Calculated properties

compound; space group; theory; result
Rb3NaMn2Br8; P-3m1; r2SCAN+U+rVV10; net moment 0.0 μB per atom
LiBa5GaN3F5; Pnma, No. 62; r2SCAN; "electrons per atom (filled shells, Ba 5p) 5.9; band centre from the valence band top (filled shells, Ba 5p) -12.55 eV; electrons per atom (filled shells, Ga 4s) 0.9; band centre from the valence band top (filled shells, Ga 4s) -7.35 eV; electrons per atom (filled shells, Ga 4p) 1.3; band centre from the valence band top (filled shells, Ga 4p) -2.57 eV"
YTiO3; Cc, No. 9; r2SCAN+U; "bulk over shear modulus 2.00; longitudinal sound speed 7.09 km/s; transverse sound speed 3.88 km/s; mean sound speed 4.33 km/s; Debye temperature 552 K; minimum lattice thermal conductivity 1.5 W/(m K)"
SrCa6Mg2; C2/m, No. 12; r2SCAN; "shear modulus 9.5 GPa; Young's modulus 24.5 GPa; Poisson ratio 0.29; density 1.76 g/cm³; hydrostatic bulk modulus 19.5 GPa; universal anisotropy index 3.4"